Simulation summary

[transition-state theory on r²SCAN+rVV10] methylated amorphous SiO2 (a model of SiOCH), with 2.8 Si-CH3 and 1.4 OH per nm², carrying the product of O-H* + MoCl5 → O-MoCl4* + HCl, reaction MoCl4* + H2 → MoHCl3* + HCl, 1.45 nm² cell, gas at 10 Pa (remark: not checked against measurements; from a constrained structure, not a true saddle; one patch of a glass that a learned potential made; the reference surface relaxed to a lower form; the slab may have a lower form; with estimated vibrations): lg(r_net / s⁻¹) per site, competing pathways excluded, T = 150 °C = -5.5, lg(r_net / s⁻¹) per site, competing pathways excluded, T = 250 °C = -3.7, lg(r_net / s⁻¹) per site, competing pathways excluded, T = 350 °C = -2.4, lg(r_net / s⁻¹) per site, competing pathways excluded, T = 450 °C = -1.5